Au2Ag7 (P-62m, no. 189)
functional: r2SCAN
density of states N(E) averaged over approximately EF ± 0.2 eV: 0.238 states/eV per atom

YBiV2O8 (I-4m2, no. 119), (100) surface, 10.8-Å-thick slab
functional: HSE06
average nearest-neighbor distance: 1.793 angstrom
height difference between the highest and lowest nuclei in the film: 9.742 angstrom
shortest interatomic distance: 1.640 angstrom

Sn2Zr3Se8 (C2/m, no. 12), (110) surface, 20.0-Å-thick slab
functional: HSE06
computed Eg: 1.3 eV

LiSnS2 (R-3m)
functional: HSE06
computed Eg: 0.0 eV

Cs4CdZnPb2 (C2/m, no. 12), neutral zinc vacancy, 32-atom supercell
functional: r2SCAN
total spin magnetic moment of the cell: 0.000 Bohr magnetons
largest on-site spin moment: 0.000 Bohr magnetons

Ga2PSb (P3m1), (11-20) surface, 10.2 Å film
functional: r²SCAN+rVV10
surface energy per unit area: 0.6 J/m2

CdZn4O5 (I-4, no. 82), phosphorus-on-oxygen substitution (next to 1 Cd and 3 Zn), site fraction 1/15
functional: PBEsol
total spin magnetic moment of the cell: 1 Bohr magnetons
largest on-site spin moment: 0.276 Bohr magnetons

Mo2V2S5Te3 (P3m1, no. 156), neutral tellurium vacancy (site 1 of 3), 36-atom supercell
functional: r²SCAN+rVV10
density of states N(E) averaged over approximately EF ± 0.4 eV: 0.334 states/eV per atom
spin polarization ratio near the Fermi energy: -3.08 %
total spin magnetic moment of the cell: 6.007 Bohr magnetons
largest on-site spin moment: 1.143 Bohr magnetons